Simulation summary

Task: estimate the r2SCAN meta-GGA result for C-doped Σ5 (001) twist grain boundary in bcc Mo (lowest-energy site, one solute atom per 0.99 nm²).
Answer: smallest C-Mo spacing around the C solute 2.12 Å, net Bader charge of the C solute -1.51 e and Voronoi volume of the C solute 10.1 Å^3